First-principles data

[rev-vdW-DF2] Mo-Os compound MoOs3 (Pmmn): mean atomic volume = 14 Å^3/atom